hexagonal BaCaS₂(112̄0) surface (space group P6₃/mmc, #194) (10.4 Å film) was studied in HSE06 hybrid DFT, where its γ_surf equals 0.7 J/m2.

Within rVV10, tetragonal TiRhCu₂(100) surface (space group I4/mmm, #139) (3.6 Å film) is found to have an E_vac − E_F of 4.4 eV.

tetragonal Ta₅VPt₂ (space group P4̄m2, #115) was studied in MACE-MPA-0 (machine-learned potential), where its v_t (polycrystal) equals 2.540 km/s and its θ_D from elastic constants equals 331.3 K.

orthorhombic Zn₃S₂Se(110) surface (space group Cmc2₁, #36) (7.6 Å film) was studied in HSE12s, where its EA equals 3.2 eV.

Within r2SCAN+SOC, the (100) surface of Ta2Pd4Au3 (space group C2/m) (8.4 Å film) is found to have a theoretical band gap E_g of 0.0 eV.

Within r2SCAN meta-GGA, rhombohedral Ti₂WMoC₄(112̄0) surface (space group R3m, #160) (4.6 Å film) is found to have an average nearest-neighbor distance ⟨d_NN⟩ of 2.073 Å, a height difference between the highest and lowest nuclei in the film of 3.254 Å and a shortest interatomic distance of 2.030 Å.

A neutral Y vacancy defect (next to 3 Ga, 12 Ni and 1 Y) in monoclinic Y₃Ni₈Ga (space group Cm, #8) (36-atom cell) was studied in DFT (PBEsol), where its density of electronic states g(E) within roughly 0.4 eV on either side of the Fermi level equals 0.807 states/eV per atom.

Within r2SCAN meta-GGA, tetragonal Y₅PtS₄ (space group I4/mmm, #139) is found to have an atomic volume of 22 Å³/atom.